Computed values

* MgGaF<sub>5</sub> (C222<sub>1</sub>, No. 20): r²SCAN distance to the next valence band 0.00 eV
* ZnBeTe2 (Pmc21): r2SCAN+rVV10 distance to the next valence band 0.04 eV
* NaCdSe (P-1): r2SCAN+rVV10 distance to the next valence band 0.89 eV
* Tl<sub>2</sub>AgRhF<sub>6</sub> (Fm-3m, No. 225): r²SCAN distance to the next valence band 0.00 eV
* FrK<sub>2</sub>Sc(PO<sub>4</sub>)<sub>2</sub> (P-3m1, No. 164): r²SCAN distance to the next valence band 0.00 eV
* SrPtH<sub>3</sub> (C2/c, No. 15): r²SCAN distance to the next valence band 0.01 eV
* KPt<sub>2</sub>S<sub>3</sub> (R-3m, No. 166): r²SCAN distance to the next valence band 0.21 eV
* TbMoO4Cl (C2/m): r²SCAN distance to the next valence band 0.23 eV
* Ag<sub>2</sub>ZrF<sub>6</sub> (C2/c, No. 15): r²SCAN distance to the next valence band 0.00 eV
* Sm<sub>2</sub>OSeF<sub>2</sub> (P6<sub>3</sub>/m, No. 176): r²SCAN distance to the next valence band 0.00 eV
* Cs<sub>2</sub>KAg<sub>3</sub>As<sub>2</sub> (R-3m, No. 166): r2SCAN+rVV10 distance to the next valence band 0.07 eV
* RbDy<sub>2</sub>CuSe<sub>4</sub> (Cmcm, No. 63): r2SCAN+rVV10 distance to the next valence band 0.07 eV
* Na2(HPO3F)2·5H2O (C2/c): r2SCAN+rVV10 distance to the next valence band 0.00 eV
* AgAsO<sub>3</sub> (R-3, No. 148): r²SCAN distance to the next valence band 0.00 eV
* NaLaP2O7 (Pnma): r²SCAN distance to the next valence band 0.00 eV
* LiScPdSn (F-43m, No. 216): r²SCAN distance to the next valence band 0.20 eV